First-principles data

Within PBEsol+DMFT, Sc3FeRh2 (space group P4/mmm) is found to have a maximum dynamically screened moment of a d shell in the paramagnetic state of 0.541 μB, a largest instantaneous d-electron local moment of 1.757 μB and a quasiparticle mass renormalisation of 1.458.
Ni3Sb (space group Pm-3m) was studied in PBEsol+DMFT, where its maximum dynamically screened moment of a d shell in the paramagnetic state equals 0.093 μB, its largest instantaneous d-electron local moment equals 0.982 μB and its quasiparticle mass renormalisation equals 1.485.